DFT results

Task: estimate the ωB97X-D3(BJ) result for the gas-phase oxidative addition CoH(PF3)3 + Si2H6 → CoH(SiH3)2(PF3)3.
Answer: Hirshfeld partial charge on Co in the reaction product -0.29 e